At the WC level, In5GaAs5P (Pm) (remark: doubtful: it includes the strain energy of another functional's geometry) shows an energy of mixing from In5GaP6 and In5GaAs6 in the Pm structure of 0.967 meV/atom.